| Compound | Symmetry | System | Functional | Remark | Average outward displacement of the defect's nearest neighbors [Å] | Largest displacement of a host atom [Å] |
|---|---|---|---|---|---|---|
| ordered ReO3-type FeZrF6 | - | neutral zirconium-site vacancy (VZr), 32-atom cell | r²SCAN | - | 0.274 | 0.274 |
| ScRh6Ga5 | C2/m, No. 12 | neutral scandium-on-rhodium antisite defect (ScRh) (next to 7 Ga, 6 Rh and 1 Sc), 36-atom cell | r²SCAN | - | 0.042 | 0.144 |
| VCo8 | I4/mmm, No. 139 | neutral cobalt-site vacancy (v(Co)) (next to 11 Co and 1 V), 27-atom cell | r²SCAN | doubtful | -0.009 | 0.086 |
| GaAl3As4 | Cm, No. 8 | neutral aluminum-on-arsenic antisite defect (AlAs) (site 1 of 8), 32-atom cell | r²SCAN | - | 0.105 | 0.143 |
| KTaN2 | I-42d, No. 122 | neutral potassium-site vacancy (VK), 32-atom cell | r²SCAN | - | 0.036 | 0.288 |
| Sr2Pt4AlSi3 | P-4m2, No. 115 | neutral platinum-site vacancy (VPt) (site 3 of 3), 30-atom cell | r²SCAN | - | 0.038 | 0.511 |
| Ca2Cu2PAs | P-6m2 | neutral Cu-on-Ca antisite, 24-atom cell | r²SCAN | - | -0.020 | 0.100 |
| MgPt3 | Cmmm, No. 65 | neutral magnesium-on-platinum antisite defect (MgPt) (next to 4 Mg and 8 Pt), 32-atom cell | r²SCAN | - | 0.005 | 0.099 |